CaCrO3 (space group Pnma), double counting: following, kelvin: 600 / r2SCAN+DMFT at 600 K / smaller of the magnetic-ion shares of the valence and conduction band edge states in DMFT, taken as 0 when no gap exists or a wide band sets it: 0.00 %
Bi2O3(SeO4) (space group P2_1, #4) / r2SCAN meta-GGA (remark: not an altermagnet) / current spin polarization along the optimal direction: 0.00 % / maximum altermagnetic spin splitting: 0.00 eV / avg. altermagnetic splitting ΔE_avg: 0.000 eV
YbSiBr6 (space group P-1) / r2SCAN+rVV10 (remark: the magnetic order is undecided) / maximum on-site magnetic moment: 0.54 μB / net magnetization: 0.02 T / unsigned degree of spin polarisation at E_F: 100 % / ferromagnetic stabilization energy relative to the lowest competing magnetic order: 0.0 meV per magnetic atom
Sc3Ti2Co2Pd13 (space group P4/mmm), double counting: fixed, bands: r2scan, kelvin: 600 / r2SCAN+DMFT at 600 K with a fixed double counting / smaller of the magnetic-ion shares of the valence and conduction band edge states in DMFT, taken as 0 when no gap exists or a wide band sets it: 0.00 %
PdS2O7 (space group Cmcm, #63) / HSE06 hybrid DFT / theoretical smallest direct gap: 2.55 eV / theoretical band gap in the presence of spin-orbit coupling: 2.55 eV
MgBe8P6 (space group P21/m) / diffusion Monte Carlo on cohesion (with LDA's fixed nodes, against r2SCAN) / DMC correction to the cohesive energy: -0.30 eV atom⁻¹
Ag2IrWO6 (space group R3, #146) / r2SCAN meta-GGA / mass density: 8.43 g/cm³ / energy relative to the most stable decomposition products: 129 meV/atom / cohesive energy: 4.93 eV atom⁻¹ / N(E_F): 0.14 per eV per atom
CaMnO(SeO3) (space group P1, #1) / r2SCAN+U / mass density: 4.07 g/cm³ / energy relative to the most stable decomposition products: 139 meV/atom
beta-GeSe2 (space group P2_1/c, #14), no spin / r2SCAN+rVV10 / volume: 29.4 Å³/atom
CaY2S4 (space group P2/m, #10) / r2SCAN+rVV10 / net spin moment: 0.00 μB per atom
TaGaC (space group P3m1) / r2SCAN meta-GGA / volume: 13.9 Å³/atom
beta-Ge3N4 / a learned potential, quasi-harmonic to first order, on a structure that the potential relaxed and DFT didn't / thermal expansion coefficient along the c axis at 300 K from a machine-learned potential: 1.9 ×10⁻⁶ K⁻¹
MnFe6Ni (space group P-6m2, #187) / r2SCAN meta-GGA / ΔE_f: 0.15 eV atom⁻¹
Ba2Zn4Mn2As2Te5 (space group P-3m1, #164) / r2SCAN+rVV10 / ΔE_f: -0.75 eV atom⁻¹
Cu2Co2Pd12S7 (space group P-43m), double counting: fixed, bands: pbesol, kelvin: 600 / PBEsol+DMFT at 600 K with a fixed double counting / smaller of the magnetic-ion shares of the valence and conduction band edge states in DMFT, taken as 0 when no gap exists or a wide band sets it: 0.00 %
K2CoO3 (space group Cmme) / HSE06 hybrid DFT / theoretical band-gap energy: 3.04 eV